Calculated properties

HfO2 [Pca21], vacancy of Hf next to interstitial H, charge -1, C1 symmetry, local vibrational mode: the highest of 3, mainly a stretch of O-H by PBEsol at r2SCAN's lattice -> wave number within the harmonic approximation 3262 cm-1
α-cristobalite SiO₂(101) surface with 4.9 single silanol groups per nm², band of the antisymmetric C-H stretch of CH3 bonded to C (2 modes per cell) at the reacting site before the step O-Ru(EtCp)* + N2H4 → O-Ru(NHNH2)* + EtCpH (earlier: Ru(EtCp)(dmpd) binds at O-H and loses dmpd as Hdmpd; dmpd = 2,4-dimethylpentadienyl), simulation cell of 1.6 nm² by PBEsol (remark: such values missed their lab check in r2SCAN+rVV10; another conformer than in r2SCAN+rVV10) -> intensity-weighted centroid of the harmonic frequencies 3033 cm-1